First-principles data

SiH adsorbed on the Mo(321) surface by rev-vdW-DF2 (remark: some starts fell apart, so it may be short-lived) → minimum adsorbate–surface Si–Mo distance 2.52 angstrom, minimum adsorbate–surface H–Mo distance 1.91 angstrom, Si–H bond length in the adsorbate 1.67 angstrom